DFT (PBEsol) gives MgScGe2 (Amm2) (-1.6% biaxial strain in the (001) plane) a longest Sc–X distance (X = first-shell neighbor) of 2.998 angstrom and an ε⊥ (normal to the (001) plane) of 0.767 %.